Simulation summary

| formula | case | method | remark | Ru 3d5/2 core-level binding energy (CLBE, Fermi-level reference, aligned to one measured peak) [eV] | Ru 3d5/2 binding energy shift relative to the substrate peak [eV] |
|---|---|---|---|---|---|
| clean Ru(0001) surface | surface Ru atom (bonded to H and 9 Ru, and to Si of the adsorbate; 0.1 Å above the adsorbate-free surface's top heavy atom; one of 3 alike) beside the adsorbed product of the step SiH3* → SiH2* + H* (earlier: SiH4 dissociates at its bond to H), at a coverage of 0.99/nm² | PBEsol ΔSCF on r2SCAN+rVV10 geometries | its lab check passed, but had no case like this; the product may have lower forms | 279.65 | -0.35 |